| Formula | Space group | Case | Method | Formation energy from the elements [eV/atom] |
|---|---|---|---|---|
| Zr0.5Ti0.5B2 | #191 | random alloy | r2SCAN | -1.04 |
| copper ruthenium chloride Cu2RuCl6 | #148 | - | r2SCAN+rVV10 | -0.77 |